When the niobium nickel silicide NbNiSi3 (space group Cmmm) (-1.6% uniaxial strain along [001]) is calculated with DFT (r2SCAN), the longest distance from Nb to its first shell of neighbours is 3.371 Å and the mean transverse strain is 0.420 %. We ran M06-SX on the barium nickel chloride BaNiCl6 (space group R-3m) (at 2 GPa) and found that its calculated smallest direct gap is 1.394 eV and its median energy of the optical transitions is 3.548 eV. When CsMg3ZnNAs2 (space group Pmm2) is calculated with PET-OMat-S (machine-learned potential) (remark: without LO-TO splitting), the top optical phonon is 374 cm⁻¹. We ran PET-OMat-S (machine-learned potential) on TiPt6Sn (space group P4/mmm) and found that its elastic constant C44 is 76.64 GPa, its Poisson's ratio (Hill average) is 0.340, its longitudinal speed of sound in a polycrystal is 4.228 km/s, its transverse speed of sound in a polycrystal is 2.082 km/s and its elastic Debye temperature is 275.9 K.